compound & functional & result \\
\hline
gaseous [In(NHtBu)3]2 & PBE0-D3(BJ) & shortest In-N distance, centre to ligand 2.064 Å; maximum In-N distance between the central atom and its ligands 2.246 Å; q(In) of the central atom, IAO 0.98 e; Bader charge of the central In atom 1.64 e; M···M distance (M = central atom) 3.305 Å \\
gaseous In(NH2)(NMe2)2 & PBE0-D3(BJ) & shortest In-N distance, centre to ligand 2.014 Å; maximum In-N distance between the central atom and its ligands 2.032 Å; q(In) of the central atom, IAO 1.08 e; Bader charge of the central In atom 1.61 e \\